Task: estimate the PET-MAD-S 1.6 (machine-learned potential) result for CaSn3Se4 (Pm-3m, #221).
Answer: bulk modulus 51 GPa

Q: What does r²SCAN+SOC give for a neutral Sr vacancy in Sr2CaPd3Sb4 (P-4m2) (30-atom cell)?
A: The density of states within about 0.4 eV of the Fermi level is 0.411 states/eV per atom.